Calculated properties

gaseous Mo(OH)2⁻, quartet, anion of: dihydroxomolybdenum by ωB97X-D3(BJ) → Hirshfeld charge on the Mo atom -0.24 e, Hirshfeld charge on each hydroxo ligand -0.38 e, Hirshfeld spin population on the Mo atom 2.89, Hirshfeld spin population on each hydroxo ligand 0.05
aqueous [Zn(CH5N)(H2O)5]²⁺, octahedral, singlet, ligand bound by 1 amine N; ligand, in any protonation state: methylamine by ωB97M-V/SMD//B3LYP-D4 with no outer waters → HOMO energy -10.765 eV, LUMO energy (may be a diffuse state) 0.383 eV, continuum solvation energy -872.7 kJ/mol, dipole moment (about the center of mass) 4.84 D